| Crystal | System | Theory | Remark | log10(k_des/s⁻¹) of the gaseous product at 250 °C |
|---|---|---|---|---|
| methylated amorphous SiO2 (a model of SiOCH), with 2.8 Si-CH3 and 1.4 OH per nm² | reaction O-H* + Si3H8 → O-SiH(SiH3)2* + H2, 1.45 nm² cell, gas at 10 Pa | transition-state theory on ωB97M-V//r2SCAN+rVV10 | not checked against measurements; one patch of a glass that a learned potential made; the slab may have a lower form | 12.7 |